Computed values

TiN (100), bare, reaction [C4H10O3P]* + Ru(tmm)(CO)3 → [C4H10O3P]Ru(tmm)(CO)2* + CO (Ru(tmm)(CO)3 = tricarbonyl(trimethylenemethane)ruthenium) at a full inhibitor layer of butylphosphonic acid (bound by BuPO3H2 → PC4H10O3* + ½ H2; 5.6 per nm²), 1.78 nm² periodic slab, gas held at 10 Pa / transition-state theory on rev-vdW-DF2//r2SCAN+rVV10 (remark: not checked against measurements; from a constrained structure, not a true saddle; with estimated vibrations) / lg of the reactive collision probability at the surface at 250 °C -94.8